Simulation summary

BaH₂ (P4/nmm)
functional: r²SCAN
mass density: 4.11 g cm⁻³
energy relative to competing phases: 23 meV/atom
energy of cohesion: 2.85 eV per atom
expt.: BaH2 (distorted PbCl2 type, Pnma): density = 4.15 g/cm³

Br₂P₄Si₄Zn (Pm)
functional: r2SCAN+rVV10
volume per atom: 21.6 Å^3/atom

Al₂Li₂S₅Zn (Pna2₁)
functional: r²SCAN
heat of formation: -1.35 eV per atom

I₆TeTl₂ (P2₁/c)
functional: r2SCAN+rVV10
total magnetic moment per atom: 0.00 Bohr magnetons per atom

MoNaO₂ (P-1)
functional: r2SCAN+rVV10
mass density: 5.99 g cm⁻³
energy relative to competing phases: -11 meV/atom
energy of cohesion: 5.20 eV per atom

MgO₇S₂ (C2)
functional: HSE06
volume per atom: 13.9 Å^3/atom

CaO₆SrV₂ (Fm-3m)
functional: r²SCAN
mass density: 4.90 g cm⁻³
energy relative to competing phases: 20 meV/atom
energy of cohesion: 6.04 eV per atom
DOS at EF: 0.22 per eV per atom

BaHg₂In₂ (I4/mmm)
functional: r²SCAN
heat of formation: -0.49 eV per atom

AgO₅SiV (Imm2)
functional: r2SCAN+U
calculated lowest direct bandgap: 1.93 eV

O₃Sm₂ (P-3m1)
functional: PBE
heat of formation: -3.37 eV per atom
expt.: O3Sm2 (phase not stated): formation enthalpy = -1823 kJ/mol (298 K)

F₅K₂Mn (P4/mmm)
functional: r2SCAN+U+rVV10
total magnetic moment per atom: 0.00 Bohr magnetons per atom

szomolnokite (FeSO₄·H₂O) (C2/c)
functional: r2SCAN+U
maximum spin polarization of the current over all directions: 0.0 %
largest altermagnetic splitting between spin-up and spin-down bands: 0.00 eV
average altermagnetic spin splitting: 0.000 eV
energy of the lowest non-altermagnetic order relative to the lowest altermagnetic order: -3.1 meV per magnetic atom

hauerite (MnS2) (Pa-3)
functional: r²SCAN
largest local moment: 4.28 μB
spontaneous magnetization: 0.00 T
energy of the lowest non-ferromagnetic order relative to the ferromagnetic state: -115 meV per magnetic atom
expt.: ordered moment = 5 μB (for Mn, 4.2 K)

CuFHO (Cc)
functional: r²SCAN
total magnetic moment per atom: 0.00 Bohr magnetons per atom

U3Rh2HgZn3 (P-62m)
functional: r²SCAN
largest local moment: 2.22 μB
spontaneous magnetization: 0.00 T
magnitude of the spin polarisation P at the Fermi energy: 0.0 %
energy of the lowest non-ferromagnetic order relative to the ferromagnetic state: -12 meV per magnetic atom

CsF₂Li (Ima2)
functional: r2SCAN0
total magnetic moment per atom: 0.00 Bohr magnetons per atom

AsB₃O₆ (P31m)
functional: r2SCAN+rVV10
K0: 65 GPa

CsTe₂V (I-4m2)
functional: PBE
largest local moment: 2.00 μB
spontaneous magnetization: 0.15 T
magnitude of the spin polarisation P at the Fermi energy: 100 %
energy of the lowest non-ferromagnetic order relative to the ferromagnetic state: 0.0 meV per magnetic atom

F₅IPb₂Sn (Cm)
functional: optB86b-vdW
mass density: 7.07 g cm⁻³
energy relative to competing phases: -9 meV/atom

Ge₃LaNi₅ (Cmcm)
functional: r²SCAN
mass density: 8.08 g cm⁻³
energy relative to competing phases: -20 meV/atom
energy of cohesion: 4.83 eV per atom
DOS at EF: 0.54 per eV per atom

Cl₃NY₂ (Ibam)
functional: r2SCAN+rVV10
heat of formation: -2.52 eV per atom

FeLa₃O₅ (C2/m)
functional: r2SCAN+U
remark: the magnetic order is undecided
largest local moment: 2.74 μB
spontaneous magnetization: 0.00 T
magnitude of the spin polarisation P at the Fermi energy: 0.0 %
energy of the lowest non-ferromagnetic order relative to the ferromagnetic state: 0.0 meV per magnetic atom

RuTe₂Zr₆ (P-62m)
functional: PBE
heat of formation: -0.59 eV per atom

Mo3B (P422)
functional: r²SCAN
volume per atom: 13.2 Å^3/atom